Calculated properties

When a surface Si atom (bonded to O and 2 C, and to O of the adsorbate; 1.4 Å below the adsorbate-free surface's top heavy atom) beside reacted RuO4 (turned into CH3O4Ru (with CH3 from the slab, on Si)) on silylated SiO₂ (α-cristobalite, (101) face) with 2.4 –OSi(CH₃)₃ and 2.4 residual OH per nm² (coverage 0.61 per nm²) is calculated with r²SCAN ΔSCF on r²SCAN+rVV10 geometries (remark: its lab check passed, but had no case like this; one of several forms of this termination; other products may be lower), the core-level Si 2p3/2 binding energy (from the vacuum level of the adsorbate-free surface, calibrated to one measured line) is 106.47 eV, the core-level Si 2p3/2 binding-energy shift (relative to the substrate's own line) is -1.37 eV, the initial-state part of the Si 2p3/2 shift (relative to the substrate's own line) is -1.02 eV and the final-state (screening) part of the Si 2p3/2 shift (relative to the substrate's own line) is -0.35 eV.
When a surface Si atom (bonded to O and 2 Si, and to O of the adsorbate; 1.5 Å below the adsorbate-free surface's top heavy atom) beside reacted MoO2Cl2 (inserted into a surface Si-Si bond) on Si(100)-(2×1) with one OH and one H coadsorbed on each dimer in a non-alternating arrangement along the row (coverage 0.85 per nm²) is calculated with HSE06 ΔSCF on r²SCAN+rVV10 geometries (remark: its lab check passed, but had no case like this; other products may be lower), the core-level Si 2p3/2 binding energy (from the vacuum level of the adsorbate-free surface, calibrated to one measured line) is 105.47 eV and the core-level Si 2p3/2 binding-energy shift (relative to the substrate's own line) is 1.79 eV.